PET-OMat-S (machine-learned potential) run on WSeO6 [P4/mmm] finished: cell volume per atom = 13.6 Å3/atom
LDA run on SnTaSe4 [P2/m], +3% uniaxial strain along [001] finished: cell volume per atom = 24.1 Å3/atom
GFN1-xTB (tight binding) run on Al2In2P3As [R3m], -2.4% biaxial strain in the (0001) plane finished: cell volume per atom = 23.0 Å3/atom
GGA-PBE run on Al4GaBN6 [Cm] finished: cell volume per atom = 10.0 Å3/atom
vdW-DF-C09 run on TaAs2 [I4/mmm] finished: cell volume per atom = 16.8 Å3/atom
GGA-PBE run on Nb2TaP3 [Cm] finished: cell volume per atom = 16.1 Å3/atom
r²SCAN run on TaW2 [Fmmm], +0.75% biaxial strain in the (001) plane finished: cell volume per atom = 16.6 Å3/atom
PBE+D3(BJ) run on MoTiS2Se2 [P3m1], +1.5% uniaxial strain along [11-20] finished: cell volume per atom = 19.2 Å3/atom
GGA-PBEsol run on AlAgPtRu [P4_2/mmc] finished: cell volume per atom = 14.6 Å3/atom
EAM (force field) run on W3Ni [Fm-3m] finished: cell volume per atom = 15.1 Å3/atom
MACE-MPA-0 (machine-learned potential) run on InGe [I-4m2] finished: cell volume per atom = 23.3 Å3/atom
GGA-PBEsol run on GeSi7 [R3], -4.5% biaxial strain in the (0001) plane finished: cell volume per atom = 17.3 Å3/atom
GGA-PBE run on Pb3ZrTi2O9 [Pm] finished: cell volume per atom = 14.4 Å3/atom
GGA-PBEsol run on AlZrB4 [Pmmm] finished: cell volume per atom = 9.3 Å3/atom
GGA-PBE run on YInN2 [R-3m] finished: cell volume per atom = 13.9 Å3/atom
GGA-PBEsol run on NbAlPb2O6 [P4/mmm], +2.4% biaxial strain in the (110) plane finished: cell volume per atom = 12.5 Å3/atom
MACE-MPA-0 (machine-learned potential) run on Zn4S3Te [P3m1] finished: cell volume per atom = 22.3 Å3/atom
PET-OMAD-S (machine-learned potential) run on SnSi3 [R3] finished: cell volume per atom = 23.1 Å3/atom
PET-OMat-S (machine-learned potential) run on Al6N5As [P3m1] finished: cell volume per atom = 12.5 Å3/atom
PBE+U run on NiMn2P2O8 [P2_1/c] finished: cell volume per atom = 12.2 Å3/atom
GGA-PBEsol run on Al2LiNaSe4 [C222_1] finished: cell volume per atom = 25.1 Å3/atom
MACE-MPA-0 (machine-learned potential) run on NbTaY2O8 [C2], -2.25% biaxial strain in the (100) plane finished: cell volume per atom = 12.4 Å3/atom
vdW-DF-cx run on Ba3ZrHf2O9 [Cmmm] finished: cell volume per atom = 14.6 Å3/atom
PET-OMat-S+D3(BJ) (machine-learned potential) run on TaSbO5 [I4mm] finished: cell volume per atom = 18.7 Å3/atom